Calculated properties

Calculations on Mg<sub>3</sub>O<sub>4</sub>Zn (Cm, No. 8) with HSE06 yield a net magnetic moment of 0.00 μB/atom. Calculations on O<sub>6</sub>Pb<sub>4</sub>Ti (Cc, No. 9) with HSE06 yield a calculated band gap of 3.31 eV. With HSE06, we obtain for Ca<sub>3</sub>MnO<sub>4</sub> (C2/m, No. 12) a calculated least direct gap of 4.38 eV. With r2SCAN, we obtain for As<sub>3</sub>Ni<sub>5</sub>Sr (Cmcm, No. 63) a volume of 14.9 Å³/atom. With the Bethe-Salpeter equation (on r2SCAN's bands), we obtain for O<sub>6</sub>Sc<sub>3</sub>Y (Ia-3, No. 206) a binding energy of the lowest singlet exciton by the Bethe-Salpeter equation of 0.577 eV, a separation of the lowest singlet from the first that isn't dark of 201 meV and a height of the lowest singlet exciton above the lowest triplet of 29.3 meV. With r2SCAN, we obtain for LiMgAs (F-43m) a density of 3.01 g/cm³, an energy above competing phases of -88 meV/atom and a cohesive energy of 2.95 eV/atom. With r2SCAN, we obtain for C<sub>3</sub>N<sub>4</sub>Zr<sub>8</sub> (R-3m, No. 166) a volume of 13.3 Å³/atom. Calculations on ScHf2Sb (P42/mmc) with r2SCAN (remark: the magnetic order is undecided) yield a largest atomic moment of 0.14 μB, a magnetisation of 0.02 T, a size of the spin polarisation at Fermi level of 20 % and a lead of parallel spins over the best other order of 2 meV per magnetic atom. With derived from AMSET without the carriers' screening of phonons (r2SCAN's bands fitted to HSE06's, with spin-orbit coupling), and from the phonons' Boltzmann equation (r2SCAN+rVV10), we obtain for Cd<sub>2</sub>MgSSe<sub>2</sub> (Cmc2<sub>1</sub>, No. 36) a peak figure of merit with holes at 900 K for the lattice scaled from 300 K of 0.388. With r2SCAN, we obtain for ternary skutterudite Ge<sub>3</sub>Rh<sub>2</sub>S<sub>3</sub> a density of 6.00 g/cm³, an energy above competing phases of -84 meV/atom and a cohesive energy of 4.54 eV/atom. Measurements on RhGe1.5S1.5 (alloy, skutterudite-type) find a density of 6.09 g/cm³ (298 K, X-ray diffraction). Calculations on the (011) surface of Ca4TiN4 (P-1) with r2SCAN+rVV10 yield a surface energy of 1.32 J/m2. With Boltzmann equation in r2SCAN+rVV10, we obtain for PbSc<sub>2</sub>Te<sub>4</sub> (C2/m, No. 12) a share of the lattice thermal conductivity that is tunnelling between modes at 300 K by the Boltzmann equation in r2SCAN of 7.36 %, a ratio of the lattice thermal conductivity in r2SCAN with dispersion forces at 300 K in the best direction to that in the worst of 1.67, a lattice thermal conductivity in r2SCAN with dispersion forces at 300 K in the worst direction of 1.01 W/(m K), a mean width of the phonons, as a share of their frequency, in r2SCAN with dispersion forces at 300 K of 2.9 % and a mean lattice thermal conductivity at 300 K by the Boltzmann equation in r2SCAN of 1.30 W/(m K). With r2SCAN with the coupling to phonons, we obtain for AgNi<sub>2</sub>Si<sub>4</sub> (R-3m, No. 166) a Sommerfeld coefficient γ in r2SCAN, with any correction for spin-orbit coupling of 4.60 mJ/(mol K²). Calculations on NaCaMnO4 (Cmcm) with r2SCAN+U with independent particles and r2SCAN+U's gap, at long wavelengths yield a long-wave birefringence by independent particles of 0.080 and a long-wave refractive index by independent particles of 2.03. With r2SCAN+rVV10, we obtain for Ho<sub>2</sub>O<sub>6</sub>S (C2/c, No. 15) a volume of 11.4 Å³/atom. With HSE06, we obtain for Cd<sub>4</sub>S<sub>3</sub>Se (Pmn2<sub>1</sub>, No. 31) a lattice thermal conductivity in its best direction at 300 K by the Boltzmann equation in HSE06 of 11.43 W/(m K).